| Crystal | System | Method | Remark | Barrier toward the tetragonal phase [meV per formula unit] |
|---|---|---|---|---|
| cation–anion codoped Pca2₁ Hf0.5Zr0.5O2 (Al on 6.25% of cation sites, Cl on 3.12% of anion sites) | stress-free, one quasi-random Hf15Zr15Al2O62Cl2 cell, uniform polarization reversal through the tetragonal structure | r²SCAN+rVV10 | not checked against measurements; the tetragonal structure is distorted; the reversed state isn't stable | 30.6 |